Sn6H12N3OP in R3m
functional: rVV10
formation enthalpy: 0.22 eV atom⁻¹

Ti2Ag5 in R-3m, at 6 GPa
functional: PET-OMat-S (machine-learned potential)
volume: 16.7 Å3/atom

cadmium diarsenide in I4_122, +2% biaxial strain in the (110) plane, other dimensions held
functional: HSE06 hybrid DFT
theoretical minimum vertical band gap: 1.440 eV
median of the optical transition energies: 3.753 eV
E_strain: 6.338 meV atom⁻¹
average in-plane stress (σ_xx + σ_yy)/2 (tensile > 0): 2.088 GPa

Ti4Si2SnPb in P2/m
functional: MACE-MPA-0 (machine-learned potential)
volume: 18.9 Å3/atom

VCu8 in I4/mmm
functional: SevenNet-0 (machine-learned potential)
remark: not the ground state
volume: 12.0 Å3/atom

ScRu2Sb2 in I4/mmm
functional: r²SCAN+rVV10
theoretical band gap: 0.00 eV

Li2SiSe2S in Cmc21
functional: HSE06 hybrid DFT
theoretical minimum vertical band gap: 3.541 eV
directional harmonic mean hole mass ⟨1/m_h*⟩⁻¹: 0.834 m₀

ordered GaTe0.25Se0.75 in P6_3mc, +1.5% uniaxial strain along [1-100], other dimensions held
functional: HSE06@PBE
theoretical minimum vertical band gap: 0.929 eV

argyrodite Li6PSe5Cl
functional: r2SCAN meta-GGA
volume: 23.8 Å3/atom

SrCo3O4 in P4/mmm
functional: r2SCAN meta-GGA
mass density: 5.053 g/cm³
⟨d_NN⟩: 2.043 Å
a-axis lattice constant: 5.546 Å
unit cell dimension c: 3.509 Å
average Co-site bond length (4 nearest neighbors): 1.959 Å

CuPt-ordered InAs0.5Sb0.5 in R3m, at 6 GPa
functional: r²SCAN+D3(BJ)
volume: 28.5 Å3/atom

LaY4ScO9 in Cm
functional: HSE06 hybrid DFT
theoretical band gap: 5.32 eV